We ran RPBE//rev-vdW-DF2 on the reaction Rh(CH3C(O)CHC(CH2)O)(cod)* → Rh(cod)* + CH3C(O)CHC(CH2)O* on Rh(211) (cod: 1,5-cyclooctadiene) and found that its transition-state energy relative to the adsorbed reactant is 0.75 eV.

We ran DFT-LDA on a 5-layer stack of MoS2 in AbA CaC BcB CbC BcB stacking (stacking written from the bottom layer up, anion sites capitalized) (remark: not checked against measurements) and found that its valence band maximum with respect to the top-surface vacuum level is -5.370 eV and its CBM vs. vacuum (top surface) is -4.608 eV.

We ran CCSD(T)//ωB97X-D3(BJ) on the SnH3⁺ + CF3⁻ channel in the electron-impact ion-pair dissociation of gas-phase SnH3(CF3) (remark: not checked against measurements) and found that its thermochemical onset at 0 K is 8.73 eV.

When the etch step (*O)2Si(OH)2 + HI(g) → (*O)2SiI(OH) + H2O(g) (HI replacing OH) on α-quartz SiO2(0001) with 9.7 geminal silanols per nm² (1.44 nm² cell) is calculated with RPBE//r²SCAN+rVV10 (remark: r2SCAN+rVV10 missed its lab check on barriers; a higher saddle may lie on the way; the saddle covers only a later part of the step; the saddle covers only part of the step), the reverse activation energy from the adsorbed products is 0.93 eV.